Task: estimate the SCAN result for cubic InB3N4 in P-43m, No. 215.
Answer: me* 0.83 m0